Computed values

Hf2GaN (P63/mmc, No. 194) by GGA-PBEsol -> lowest zone-center optical phonon frequency (negative if imaginary) 57.79 1/cm
ordered In0.25Ga0.75As (Amm2, No. 38) by r²SCAN -> lowest zone-center optical phonon frequency (negative if imaginary) 48.75 1/cm, orientation-averaged phonon thermal conductivity at 300 K 21.66 W/(m·K), mean κ_lat of the monoisotopic crystal at T = 300 K 21.89 W/(m·K)
ordered Mg0.25Cd0.25Hg0.25Zn0.25S (Pm, No. 6) by HSE -> lowest zone-center optical phonon frequency (negative if imaginary) 36.37 1/cm
SrRu2O6 (P-31m), -4.5% biaxial strain in the (0001) plane by r²SCAN -> lowest zone-center optical phonon frequency (negative if imaginary) 116.1 1/cm
Ti3AlC (Pm-3m, No. 221) by WC -> lowest zone-center optical phonon frequency (negative if imaginary) 231.9 1/cm
chromium diarsenide (CrAs2) (C2/m, No. 12) by PET-OMat-S (machine-learned potential) -> lowest zone-center optical phonon frequency (negative if imaginary) 124.7 1/cm
B20 nickel monosilicide (P213, No. 198) by optB88-vdW -> lowest zone-center optical phonon frequency (negative if imaginary) 127.2 1/cm
CuGeP2 (I-42d, No. 122) by DFT-LDA -> lowest zone-center optical phonon frequency (negative if imaginary) 100.8 1/cm